PET-OMat-S (machine-learned potential) gives FeCo4PtNi6 (space group Immm) an incompressibility of 195 GPa.